{"formula": "γ-TiCu", "xc": "PBE+SOC", "density of states within about 0.2 eV of the Fermi level [states/eV per atom]": 0.603, "mean Fermi velocity [10⁵ m/s]": 3.914}
{"formula": "Pt3NiTi2Si2", "sg": "Pm", "xc": "DFT-PBE", "density of states within about 0.2 eV of the Fermi level [states/eV per atom]": 0.677}
{"formula": "SrCoNO2", "sg": "#123", "xc": "SCAN", "density of states within about 0.2 eV of the Fermi level [states/eV per atom]": 0.353, "spin polarisation near the Fermi level [%]": -4.12, "largest spin moment on one atom [μB]": 0.976}
{"formula": "PbSnO2S", "sg": "#123", "xc": "DFT-PBE", "remark": "doubtful", "density of states within about 0.2 eV of the Fermi level [states/eV per atom]": 0.052}
{"formula": "Ti2CTe2", "sg": "I4/mmm", "case": "at 6 GPa", "xc": "r2SCAN+D3(BJ)", "density of states within about 0.2 eV of the Fermi level [states/eV per atom]": 0.590}
{"formula": "SnGe", "sg": "Pmma", "case": "-0.8% uniaxial strain along [100]", "xc": "DFT-PBE", "remark": "doubtful", "density of states within about 0.2 eV of the Fermi level [states/eV per atom]": 0.086}
{"formula": "LiAgCuS2", "sg": "#12", "case": "with the lattice vectors of LiAgCuSe2", "xc": "DFT-PBE", "density of states within about 0.2 eV of the Fermi level [states/eV per atom]": 0.421}
{"formula": "SnMoS4", "sg": "#10", "xc": "rev-vdW-DF2", "density of states within about 0.2 eV of the Fermi level [states/eV per atom]": 0.394}
{"formula": "Cu3Zn2Al5", "sg": "Cm", "xc": "DFT (LDA)", "density of states within about 0.2 eV of the Fermi level [states/eV per atom]": 0.250}
{"formula": "rock-salt InAs", "sg": "Fm-3m", "case": "+1.6% uniaxial strain along [110], other dimensions held", "xc": "WC", "density of states within about 0.2 eV of the Fermi level [states/eV per atom]": 0.575, "mean Fermi velocity [10⁵ m/s]": 8.350}
{"formula": "CTe3Se", "sg": "Cm", "xc": "rev-vdW-DF2", "density of states within about 0.2 eV of the Fermi level [states/eV per atom]": 0.279}
{"formula": "HfTi2TaSi4", "sg": "#47", "xc": "revPBE", "density of states within about 0.2 eV of the Fermi level [states/eV per atom]": 0.570}
{"formula": "rhombohedral LaNiO3", "xc": "SCAN", "density of states within about 0.2 eV of the Fermi level [states/eV per atom]": 0.294}
{"formula": "BaMnAu2", "sg": "#123", "xc": "DFT-PBEsol", "density of states within about 0.2 eV of the Fermi level [states/eV per atom]": 0.666, "mean Fermi velocity [10⁵ m/s]": 4.815, "spin polarisation near the Fermi level [%]": -42.47, "largest spin moment on one atom [μB]": 3.871}
{"formula": "ZrWMo2N4", "sg": "P2/m", "case": "+3% uniaxial strain along [010], other dimensions held", "xc": "RPBE", "density of states within about 0.2 eV of the Fermi level [states/eV per atom]": 0.475}
{"formula": "Cu2GePAs", "sg": "#99", "xc": "SCAN", "remark": "doubtful", "density of states within about 0.2 eV of the Fermi level [states/eV per atom]": 0.345}
{"formula": "Pb2BiTaO6", "sg": "#123", "case": "at a pressure of 6 GPa", "xc": "DFT-PBE", "density of states within about 0.2 eV of the Fermi level [states/eV per atom]": 0.201}
{"formula": "ZrTiP2Cl2", "case": "sheet, +1% biaxial strain in its plane", "xc": "DFT (LDA)", "remark": "doubtful", "density of states within about 0.2 eV of the Fermi level [states/eV per atom]": 0.120}
{"formula": "α-Sn", "sg": "#227", "case": "at a pressure of 3 GPa", "xc": "DFT-PBE", "remark": "doubtful", "density of states within about 0.2 eV of the Fermi level [states/eV per atom]": 0.054}
{"formula": "1T-TiSe2", "sg": "#164", "case": "(0001) biaxial strain, ε = -2.4%", "xc": "r2SCAN+rVV10", "density of states within about 0.2 eV of the Fermi level [states/eV per atom]": 0.238, "mean Fermi velocity [10⁵ m/s]": 4.138, "energy relative to the unstrained cell [meV/atom]": 13.19, "mean in-plane stress, positive in tension [GPa]": -3.786}
{"formula": "Hf2CN", "sg": "#166", "xc": "DFT-PBEsol", "density of states within about 0.2 eV of the Fermi level [states/eV per atom]": 0.221, "mean Fermi velocity [10⁵ m/s]": 9.106}
{"formula": "SnSi2", "sg": "#139", "case": "at a pressure of 3 GPa", "xc": "DFT-r2SCAN", "density of states within about 0.2 eV of the Fermi level [states/eV per atom]": 0.422, "mean Fermi velocity [10⁵ m/s]": 13.57}
{"formula": "AuCuSnBi", "sg": "#10", "case": "+0.8% uniaxial strain parallel to [010]", "xc": "DFT-PBE", "density of states within about 0.2 eV of the Fermi level [states/eV per atom]": 0.403, "energy relative to the unstrained cell [meV/atom]": 0.073}
{"formula": "Zn3As2", "sg": "#224", "case": "at a pressure of 6 GPa", "xc": "DFT-PBEsol", "remark": "doubtful", "density of states within about 0.2 eV of the Fermi level [states/eV per atom]": 0.151}
{"formula": "AlGaSe3", "sg": "C2/m", "xc": "DFT-PBE", "remark": "doubtful", "density of states within about 0.2 eV of the Fermi level [states/eV per atom]": 0.123}
{"formula": "CoPt2Si6", "sg": "#139", "xc": "LDA (VWN)", "density of states within about 0.2 eV of the Fermi level [states/eV per atom]": 0.168}
{"formula": "Ni2Ge", "sg": "P63/mmc", "xc": "revPBE", "density of states within about 0.2 eV of the Fermi level [states/eV per atom]": 0.648}
{"formula": "TiAg", "sg": "P4/nmm", "xc": "DFT-PBEsol", "density of states within about 0.2 eV of the Fermi level [states/eV per atom]": 0.560, "mean Fermi velocity [10⁵ m/s]": 4.152}
{"formula": "SrNb2C2", "sg": "#10", "case": "(010) biaxial strain, ε = -2%", "xc": "TPSS", "density of states within about 0.2 eV of the Fermi level [states/eV per atom]": 0.447}
{"formula": "Ba3Al2Si2", "sg": "#71", "case": "(010) biaxial strain, ε = +1%", "xc": "DFT-PBE", "density of states within about 0.2 eV of the Fermi level [states/eV per atom]": 0.494}
{"formula": "HfSi", "sg": "#65", "xc": "WC", "density of states within about 0.2 eV of the Fermi level [states/eV per atom]": 0.472, "mean Fermi velocity [10⁵ m/s]": 4.970}
{"formula": "Pt2PdNiSi4", "sg": "#6", "case": "+2% uniaxial strain parallel to [001]", "xc": "DFT-PBE", "density of states within about 0.2 eV of the Fermi level [states/eV per atom]": 0.330, "energy relative to the unstrained cell [meV/atom]": 2.663, "uniaxial stress, positive in tension [GPa]": 2.768}